DFT results

With PBE+U, we obtain for rutile-type vanadium difluoride ((001) in-plane biaxial strain of +1%, no out-of-plane cell relaxation) (remark: without LO-TO splitting) a top zone-centre optical mode of 459 cm-1.
With LDA, we obtain for fluorite-type Al2Cu in No. 225 ((001) in-plane biaxial strain of -3%, no out-of-plane cell relaxation) (remark: without LO-TO splitting) a top zone-centre optical mode of 343 cm-1.
Calculations on YAgOS in I-4m2 with GGA-PBE (remark: without LO-TO splitting) yield a top zone-centre optical mode of 386 cm-1.
Calculations on WSiC2 in R3m with GGA-PBEsol (remark: without LO-TO splitting) yield a top zone-centre optical mode of 781 cm-1.
Measurements on TiO2 (rutile, P42/mnm) find a highest zone-centre phonon of 826 cm⁻¹ (Raman-active B2g mode). With GGA-PBE, we obtain for titanium(IV) oxide in No. 154 (remark: without LO-TO splitting) a top zone-centre optical mode of 955 cm-1.
With rev-vdW-DF2, we obtain for Ge3 Si1 in No. 12 (+1.6% (100) biaxial strain) (remark: without LO-TO splitting) a top zone-centre optical mode of 417 cm-1.
Calculations on Cd1 Li2 Pb1 in No. 225 with MACE-MPA-0 (machine-learned potential) (remark: without LO-TO splitting) yield a top zone-centre optical mode of 262 cm-1.
With revPBE, we obtain for cubic CsO4Cl in No. 216 (+2.4% (111) biaxial strain) (remark: without LO-TO splitting) a top zone-centre optical mode of 1002 cm-1.